DFT results

crystal & symmetry & system & theory & remark & result \\
\hline
MgZnSe2 & P-4m2 & C on Zn's site, an ordered alloy & r2SCAN+rVV10 & - & carbon Bader net charge at a total defect charge of +2 -0.39 e; carbon Bader net charge at a total defect charge of +1 -0.37 e; carbon Bader net charge at a total defect charge of 0 -0.14 e; carbon Bader net charge at a total defect charge of -1 -0.69 e; carbon Bader net charge at a total defect charge of -2 -0.95 e \\
YAG (Y3Al5O12) & Ia-3d & C on Y's site & r2SCAN & this charge state isn't settled & carbon Bader net charge at a total defect charge of -4 -0.98 e \\